Simulation summary

1. tetragonal SnNi6As [P4/mmm]: r²SCAN volume per atom 11.8 A^3/atom